Computed values

Formula; Symmetry; Case; Theory; Remark; Result
HfWC₂; Pmm2; -; PET-MAD-S 1.6 (machine-learned potential); -; atomic volume 11.6 Å³ per atom
SiSn; Pm-3m; -; MACE-MPA-0 (machine-learned potential); -; atomic volume 21.4 Å³ per atom
TiSi2O6; C222; -; PET-MAD-S 1.6 (machine-learned potential); -; atomic volume 15.6 Å³ per atom
ordered PbSe₀.₅Te₀.₅; P2₁/m; -; rev-vdW-DF2; -; atomic volume 31.9 Å³ per atom
ordered Cd₀.₅Zn₀.₅O; P4̄m2; in the MgZnO₂ lattice; optB88-vdW; without LO-TO splitting; highest phonon wavenumber at q = 0 (without LO–TO splitting) 609 cm^-1
cubic sodium thioantimonate; -; applied [001]–[110] shear of +2.25%; MACE-MPA-0+D3(BJ) (machine-learned potential); -; "E_strained − E_unstrained 0.203 meV atom⁻¹; shearing stress (τ) 0.129 GPa"
Pt₂Al₃; P6₃/mmc; -; GGA-PBE; -; N(E) within ~0.2 eV of E_F 0.440 states/eV per atom
Mn2AlB2 MAB phase; Cmmm; -; GGA-PBEsol; -; E_form -0.53 eV per atom
ordered Hf₀.₅Ti₀.₅N; P3̄m1; -; LAK; doubtful: it includes the strain energy of another functional's geometry; E_form -1.71 eV per atom
LaYB6C6; R3m; +2% biaxial strain in the (0001) plane; GGA-PBEsol; -; atomic volume 9.8 Å³ per atom
ordered PtIrSi₀.₅Ge₁.₅; Pm; -; revTPSS; -; E_form -0.55 eV per atom
silver; R3̄m; 2 GPa; DFT-LDA; -; "N(E) within ~0.2 eV of E_F 0.282 states/eV per atom; mean Fermi speed 12.88 10⁵ m/s"